DFT results

formula & space group & theory & result \\
\hline
orthorhombic VNiRb$_{2}$S$_{4}$ & Fddd & r2SCAN+rVV10 & average QTAIM charge of Rb 0.83 e; average QTAIM charge of Ni 0.52 e; average QTAIM charge of V 1.54 e; average QTAIM charge of S -0.93 e \\
tetragonal GaCuGeS$_{4}$ & I-4 & HSE06 & calculated band gap E$_{g}$ 2.76 eV \\
hexagonal SnNb$_{4}$B$_{3}$ & P6$_{3}$/mmc & r²SCAN & imaginary part of the dielectric constant due to interband transitions at 3 eV 19; imaginary part of the dielectric constant due to interband transitions at 5 eV 13 \\
KYP2S6 & P-1 & r²SCAN & elastic tensor component C$_{11}$ 46.2 GPa; elastic tensor component C$_{12}$ 17.2 GPa; elastic tensor component C$_{13}$ 18.8 GPa; elastic tensor component C$_{22}$ 44.8 GPa; elastic tensor component C$_{23}$ 21.5 GPa; elastic tensor component C$_{33}$ 30.9 GPa \\
Co5IrTe12 & C2/m & r2SCAN+rVV10 & calculated band gap E$_{g}$ 0.00 eV \\
Ba8Pd3Pt & R-3m & r2SCAN+rVV10 & rigidity modulus 6.5 GPa; E-modulus 16.9 GPa; Poisson's coefficient ν 0.30; ρ$_{calc}$ 5.01 g cm⁻³; bulk modulus B 13.2 GPa; Ranganathan–Ostoja-Starzewski anisotropy index 1.2 \\
orthorhombic CrNbHf & Imma & r²SCAN & mean atomic volume 17.9 A^3/atom \\
orthorhombic ZnNiY & Pnma & r²SCAN & ρλ figure of merit along the worst transport axis 37.2 ×10⁻¹⁶ Ω m² \\